Simulation summary

SnB2TiS6 in R-3, +1% biaxial strain in the (0001) plane by HSEsol -> volume per atom 19.7 Å^3/atom